Task: estimate the PBEsol on HSE06 geometries result for B on the N site in cubic boron nitride (BN) (space group No. 216) (charge +1, spin 1/2, about Cs symmetry, nucleus: B with 3 B at 1.60 to 1.73 Å, part of the defect and with the most spin) (remark: the ground state is unsure).
Answer: isotropic hyperfine parameter a for ¹¹B 12.3 MHz, dipolar hyperfine coupling T of ¹¹B (A∥ = a_iso + 2T) 31.8 MHz and N↑ − N↓ in the atom's Voronoi cell 0.327 electrons